First-principles data

formula	case	theory	remark	result
clean Mo(110)	reaction MoCl5 → MoCl4* + Cl* at a full inhibitor layer of 1,3-dimethylimidazol-2-ylidene (bound by IMe → C5H7N2* + ½ H2; 2.6 per nm²), less one molecule per cell,, 1.54 nm² cell	r²SCAN+rVV10	-	Bader charge on the reacting Cl atom in the transition state -0.64 e
Nb(110) with a terrace Cl coverage of 0.8 nm⁻²	etch step *NbOCl2 + *Cl → NbOCl3(g) (the Nb is an adatom, and takes Cl from the terrace), 1.23 nm² cell	r²SCAN+rVV10	-	Bader charge on the reacting Cl atom in the transition state -0.75 e
NiCl2 (10-14) surface	ligand transfer Cl* + Zn(C2H5)2 → C2H5* + ZnCl(C2H5), which hands C2H5 to a top Ni atom (originally bonded to 5 Cl), 1.44 nm² cell	r²SCAN+rVV10	its electronic state is in doubt; the saddle may be that of another motion	Bader charge on the reacting Cl atom in the transition state -0.62 e; Bader charge on the reacting Zn atom in the transition state 0.92 e; Bader charge on the reacting C atom in the transition state -0.09 e
CuCl (110) surface	ligand transfer Cl* + Hacac → acac* + HCl, which hands acac to a top Cu atom (originally bonded to 3 Cl), 1.60 nm² cell	r²SCAN+rVV10	the whole slab distorted, so it may not be the real surface	Bader charge on the reacting Cl atom in the transition state -0.34 e; Bader charge on the reacting H atom in the transition state 0.31 e; Bader charge on the reacting O atom in the transition state -1.22 e
hydroxylated anatase TiO2(001) with 4.7 terminal OH/nm²	reaction O-TiCl3* + H2O → O-TiCl2(OH)* + HCl (co-reactant's ligand exchange; following O-H* + TiCl4 → O-TiCl3* + HCl; the grafted Ti is bonded to one O and one OH of the surface), 1.28 nm² cell	r²SCAN+rVV10	-	Bader charge on the reacting Cl atom in the transition state -0.72 e; Bader charge on the reacting O atom in the transition state -1.22 e; Bader charge on the reacting H atom in the transition state 0.62 e
Re(0001) with 3.8 Cl per nm² on its terrace	etch step *ReCl + *Cl → ReCl2(g) (the Re is an adatom, and takes Cl from the terrace), 1.05 nm² cell	r²SCAN+rVV10	-	Bader charge on the reacting Cl atom in the transition state -0.54 e
Ru(0001) with 6.0 Cl per nm² on its terrace	etch step *RuOCl + *Cl → RuOCl2(g) (the Ru is an adatom, and takes Cl from the terrace), 1.01 nm² cell	r²SCAN+rVV10	the saddle may be that of another motion	Bader charge on the reacting Cl atom in the transition state -0.48 e
Co(0001) with a terrace Cl coverage of 1.2 nm⁻²	etch step *Co + *Cl → CoCl(g) (the Co is an adatom, and takes Cl from the terrace), 0.84 nm² cell	r²SCAN+rVV10	-	Bader charge on the reacting Cl atom in the transition state -0.60 e
Ag(111) with a terrace Cl coverage of 3.5 nm⁻²	etch step *AgCl + *Cl → AgCl2(g) (the Ag is an adatom, and takes Cl from the terrace), 1.15 nm² cell	r²SCAN+rVV10	-	Bader charge on the reacting Cl atom in the transition state -0.55 e
Rh(111) with a terrace Cl coverage of 4.0 nm⁻²	etch step *RhCl + *Cl → RhCl2(g) (the Rh is an adatom, and takes Cl from the terrace), 0.99 nm² cell	r²SCAN+rVV10	r2SCAN+rVV10's magnetism here may be an artefact	Bader charge on the reacting Cl atom in the transition state -0.45 e
NiAl(110) with 6.5 chlorine atoms per square nanometre on the terrace	etch step *NiCl + *Cl → NiCl2(g) (the Ni is an adatom, and takes Cl from the terrace), 0.92 nm² cell	r²SCAN+rVV10	-	Bader charge on the reacting Cl atom in the transition state -0.76 e
clean W(110)	reaction WCl5 → WCl4* + Cl* at a full inhibitor layer of aniline (bound by aniline → C6H6N* + ½ H2; 2.0 per nm²), less one molecule per cell,, 1.48 nm² cell	r²SCAN+rVV10	-	Bader charge on the reacting Cl atom in the transition state -0.62 e